| Crystal | Case | Functional | Remark | Result |
|---|---|---|---|---|
| O-deficient site (V_O) with 2 H added, close to the a-Al2O3/a-InGaZn4O7 interface | 2.2 Å into the amorphous InGaZn4O7 from interface 1 | r2SCAN | one site in one model; a lower structure may be missing; the passivant doesn't stay bonded at the defect; includes a wider rearrangement of the stack; not checked against measurements | energy change on passivation, atoms exchanged with H2 molecules, Fermi level at midgap of amorphous InGaZn4O7 (negative if exothermic) -1.71 eV |
| (W_Ga + H) near the a-SiO2/a-InGaZnO4 interface (model 2) | 4.0 Å into the amorphous InGaZnO4 from interface 1 | r2SCAN | one site in one model; includes a wider rearrangement of the stack; an unsure charge correction; not checked against measurements | energy change on passivation, atoms exchanged with H2 molecules, Fermi level at midgap of amorphous InGaZnO4 (negative if exothermic) -0.81 eV |